DFT results

With DFT (r2SCAN), we obtain for Cu2Pt6B [#225] a copper electric field gradient (V_zz) of 0.00 ×10²¹ V/m² and a boron electric field gradient (V_zz) of 0.00 ×10²¹ V/m².
With DFT (r2SCAN), we obtain for Y10NiAl3 [P63/mmc] an Y 4d electron count per atom (filled states) of 2.0, an occupied Y 4d band center relative to the Fermi level of -1.26 eV, a Ni 3d electron count per atom (filled states) of 8.8, an occupied Ni 3d band center relative to the Fermi level of -2.22 eV, an Al 3p electron count per atom (filled states) of 2.5 and an occupied Al 3p band center relative to the Fermi level of -1.75 eV.
With r2SCAN+rVV10, we obtain for Cs5Sb2Br2 [Cmce] an energy above hull (E_hull) of 29 meV/atom, an E_coh of 2.62 eV atom⁻¹, a density ρ of 4.21 g/cm³ and an energy of formation including the spin-orbit interaction of -1.237 eV atom⁻¹.
With hybrid DFT (HSE06), we obtain for NpAcO4 [#15] a computed min. direct gap of 2.95 eV.